Simulation summary

According to rev-vdW-DF2, ordered CaMgAu2Al0.5Ga0.5 (C222) (-4.5% (010) biaxial strain, out-of-plane dimension fixed) (remark: doubtful) has a density of states within about 0.2 eV of the Fermi energy of 0.396 states/eV per atom.